| crystal | space group | functional | remark | E_form [eV/atom] |
|---|---|---|---|---|
| BaAl2B2O7 | R32 | MACE-MPA-0+D3(BJ) (machine-learned potential) | - | -3.01 |
| layered Cs3Sb2I9 | - | PBE+D3(BJ) | doubtful: it includes the strain energy of another functional's geometry | -1.21 |